beta-Si3N4 [P63/m], interstitial Ir, charge +3, atom: Si with 4 N at 1.69 to 1.80 Å, 2.8 Å from the defect | DFT (r2SCAN) | ground-state partial charge on silicon from Bader analysis 3.07 e | change in Si Bader charge relative to the perfect crystal -0.01 e